Computed values

Task: estimate the rev-vdW-DF2 result for the reaction AlI* → Al* + I* on Al-terminated Ni2Al3(10-11).
Answer: transition-state Al–I bond length for the bond being broken 3.04 Å, transition-state imaginary-mode wavenumber with immobile slab atoms, sign dropped 24 cm⁻¹, net QTAIM charge on the adsorbate in the transition state -0.49 e and E_ZPE(TS) − E_ZPE(IS) -0.01 eV